| Formula | Space group | System | Functional | Remark | Electron affinity (EA) [eV] | experimental value |
|---|---|---|---|---|---|---|
| In2SeS | R3m | sheet, 1 layer | PBE+D3(BJ) | doubtful | 4.6 | - |
| TiZrN<sub>2</sub>Cl<sub>2</sub> | P2/m | 2D form, 2 ML | r²SCAN | - | 5.5 | - |
| (110)-oriented chalcopyrite copper indium diselenide surface | I-42d | thickness t = 8.2 Å | PBE+D3 | - | 4.3 | CuInSe2 (I-42d): electron affinity 4.58 eV |
| (001)-oriented ZrCdY<sub>2</sub>O<sub>6</sub> surface | P2<sub>1</sub>/c | thickness t = 8.6 Å | GGA-PBE | - | 3.2 | - |